[HSE] Si dangling bond (backed by two Si and one Ge) with N in place of the Si near the interface of SiO2 on Si0.5Ge0.5(001) strained to Si, at a depth of 0.8 Å in the Si0.5Ge0.5 from interface 2 (remark: one site in one model; one charge is only metastable; this method missed its lab check): 0/-1 trap level above the Si0.5Ge0.5 valence band edge = 0.87 eV, -1/-2 trap level above the Si0.5Ge0.5 valence band edge = 0.98 eV